Calculated properties

Task: estimate the r2SCAN result for ScZr14Ti in Amm2.
Answer: magnitude of CQ(Ti) 4.84 MHz and highest nuclear quadrupole resonance frequency of titanium 1.02 MHz

Task: estimate the r2SCAN+U+rVV10 result for Na2Co2(C2O4)3·2H2O in P21/c, #14.
Answer: Pugh's ductility index (B/G) 2.38, vl 4.62 km/s, transverse sound velocity 2.40 km/s, average sound velocity 2.68 km/s, Debye temperature (ΘD) 360 K and κL,min 1.1 W/mK

Q: What does r2SCAN give for KRh2In9 in P6/mmm?
A: The number of electrons in occupied 3p states per K atom is 6.0, the barycentre of the filled part of the K 3p band referenced to the Fermi energy is -15.31 eV, the number of electrons in occupied 4d states per Rh atom is 8.4, the barycentre of the filled part of the Rh 4d band referenced to the Fermi energy is -2.66 eV, the number of electrons in occupied 5s states per In atom is 1.1 and the barycentre of the filled part of the In 5s band referenced to the Fermi energy is -5.50 eV.

Q: What does r2SCAN give for YAuAl in P-6m2, #187?
A: The interband imaginary permittivity ε″ at 3 eV is 6.4 and the interband imaginary permittivity ε″ at 5 eV is 8.2.

Task: estimate the r2SCAN result for Ca8PdAg2 in Cm, #8.
Answer: atomic volume 33.3 Å^3/atom

Q: What does r2SCAN give for Na3WO4F in Pnma, #62?
A: The EFG Vzz (W) is 0.94 ×10²¹ V/m², the asymmetry parameter of the electric field gradient at W is 0.85, the EFG Vzz (F) is -1.68 ×10²¹ V/m² and the asymmetry parameter of the electric field gradient at F is 0.06.

Task: estimate the r2SCAN result for ordered Mg2In2.5Ga0.5 in P4/mmm, #123.
Answer: minimum indium–gallium bond distance d_min 3.11 Å and minimum magnesium–indium bond distance d_min 3.14 Å

Q: What does r2SCAN give for NaLiUS3 in P21/m?
A: The minimum lithium–sulfur bond distance d_min is 2.58 Å, the minimum uranium–sulfur bond distance d_min is 2.59 Å and the minimum sodium–sulfur bond distance d_min is 2.81 Å.

Task: estimate the r2SCAN result for ScMn6Ge6 in Immm, #71.
Answer: EFG Vzz (Sc) -2.03 ×10²¹ V/m², asymmetry parameter of the electric field gradient at Sc 0.13, magnitude of CQ(Sc) 10.8 MHz and highest nuclear quadrupole resonance frequency of scandium 2.32 MHz

Q: What does r2SCAN+rVV10 give for SrMnGe2S6 in C2/c, #15?
A: The mh at 14° to [100] is 1.3 m_e, the mh* (14° from c*) is 5.2 m_e and the b-axis hole mass mh,b is 22 m_e.

Q: What does r2SCAN give for Ca2Ru3CuGe4 in P-4m2, #115?
A: The number of electrons in occupied 4p states per Ge atom is 3.1 and the barycentre of the filled part of the Ge 4p band referenced to the Fermi energy is -3.35 eV.

Q: What does r2SCAN give for CaY2Al in P4/mmm, #123?
A: The absorption cross section per particle volume (C_abs/V) for a small sphere immersed in water, 400 to 700 nm is 25 μm²/μm³ and the absorption cross section per particle volume (C_abs/V) for a small sphere immersed in water, 700 to 1350 nm is 5.7 μm²/μm³.